Calculations on Ti2Pd8Au intermetallic (space group C2/m, No. 12) with r2SCAN yield a titanium electric field gradient (V_zz) of 0.78 ×10²¹ V/m², a titanium electric field gradient (EFG) asymmetry parameter of 0.80, an absolute value of the nuclear quadrupole coupling constant of titanium of 4.66 MHz and a highest zero-field quadrupole resonance frequency of the Ti nuclei of 0.931 MHz.

Calculations on palladium platinum antimonide (Pd8Pt2Sb) (space group C2/m, No. 12) with r2SCAN yield a lightness in the CIE L*a*b* color space of 85, a CIE 1976 a* coordinate of 1, a colour coordinate b* of 3 and a CIELAB chroma C* of 3.

With HSE06, we obtain for Tl2MnScO6 (space group P1) a calculated band gap of 1.61 eV.

Calculations on CaTiRh intermetallic (space group P4/nmm, No. 129) with r2SCAN yield a magnetization M of 0.00 Bohr magnetons per atom.

With r2SCAN shifted to the HSE06 gap, we obtain for Sr4Nb3O10(PO4) (space group P1, No. 1) a static index of refraction (electronic only) of 1.98, an optical dielectric constant of 3.90, a RI at 589 nm of 2.02, a long-wavelength Δn of 0.069, a Δn(589 nm) of 0.072 and a V_d of 30.

Calculations on Tl2PuBrCl4 (space group R-3m, No. 166) with r2SCAN+rVV10 yield a Br 4p PDOS per atom integrated over occupied states of 5.4, a DOS-weighted average of E − E_VBM over occupied Br 4p states of -2.11 eV, a Cl 3p PDOS per atom integrated over occupied states of 5.3 and a DOS-weighted average of E − E_VBM over occupied Cl 3p states of -3.37 eV.

With r2SCAN, we obtain for yttrium osmium boride (YOsB2) (space group Pnma, No. 62) a modulus of rigidity of 136 GPa, an E-modulus of 338 GPa, a ν of 0.24, a crystal density of 10 g/cm^3, a bulk modulus of elasticity of 214 GPa and an A_U of 0.22.

Calculations on Hf2VMn3 (space group R-3m) with r2SCAN yield a size of the spin moment per hafnium atom with spin-orbit interaction included of 0.60 μ_B, a size of the spin moment per vanadium atom with spin-orbit interaction included of 1.82 μ_B, a size of the spin moment per manganese atom with spin-orbit interaction included of 2.71 μ_B and a net μ_spin (SOC) of 3.79 μB per formula unit.

With r2SCAN, we obtain for Ba2LaAg2TaO8 (space group P4/mmm, No. 123) a lightness in the CIE L*a*b* color space of 36, a CIE 1976 a* coordinate of 8, a colour coordinate b* of -4 and a CIELAB chroma C* of 9.

Calculations on Ni2PdBi4 (space group C2/m) with r2SCAN yield a real dielectric function ε_1(633 nm) of -9.4 and an Im(ε) at 633 nm of 21.

With r2SCAN, we obtain for barium neodymium titanium oxide (Ba6Nd2Ti4O17) (space group P6_3/mmc, No. 194) (remark: 4f levels left out) a distance to the convex hull of 19 meV/atom and a crystal density of 5.54 g/cm^3.

With r2SCAN, we obtain for La2PdCu (space group P21/m) a reflectivity for light of wavelength 450 nm of 38 %, a reflectivity for light of wavelength 550 nm of 50 %, a reflectivity for light of wavelength 633 nm of 55 % and a reflectivity for light of wavelength 650 nm of 55 %.

Calculations on Li2HfPd2 intermetallic (space group I4/mmm, No. 139) with r2SCAN yield a N(E_F) with SOC of 0.45 per eV per atom.

Calculations on praseodymium nickel antimonide (PrNi2Sb2) (space group P4/nmm, No. 129) with r2SCAN yield an interband ε_2 at 0.5 eV of 50, an interband ε_2 at 0.75 eV of 46, an interband ε_2 at 1 eV of 25, an interband ε_2 at 1.25 eV of 20, an interband ε_2 at 1.5 eV of 21 and an interband ε_2 at 2 eV of 18.

Calculations on YSc5Ga3 intermetallic (space group P6_3/mcm, No. 193) with r2SCAN yield a DOS(E_F) of 0.85 per eV per atom.

Calculations on TiRu3Be8 intermetallic (space group P3m1, No. 156) with r2SCAN yield a ρ × λ (worst axis) of 26.5 ×10⁻¹⁶ Ω m².